DFT results

When a defect pair of a S-on-O substitution and a W-on-Hf substitution in m-HfO2 (most stable geometry for each charge state) is calculated with r²SCAN (remark: not checked against measurements), the relaxation volume (charge 0) is 1.0 Å³.